Simulation summary

wurtzite AlN (P63mc), B on Al's site next to Hf on Al's site, charge 0, spin 1/2, about C1 symmetry, nucleus: Al with 4 N at 1.87 to 1.89 Å, 3.06 Å from the atom with the most spin / HSE06 hybrid DFT (remark: the isotropic part lacks core polarization) / a_iso(²⁷Al): 35.4 MHz / ²⁷Al anisotropic hyperfine constant b (A∥ = a + 2b): -0.33 MHz
corundum (Al₂O₃), C–Ca defect pair (C_{O}–Ca_{Al}), charge -1, spin 1, about C1 symmetry, nucleus: Al with 5 O at 1.87 to 2.03 Å and 1 C at 1.91 Å, 1.91 Å from the atom with the most spin / HSE06 hybrid DFT (remark: the isotropic part lacks core polarization) / a_iso(²⁷Al): -31.8 MHz / ²⁷Al anisotropic hyperfine constant b (A∥ = a + 2b): 1.04 MHz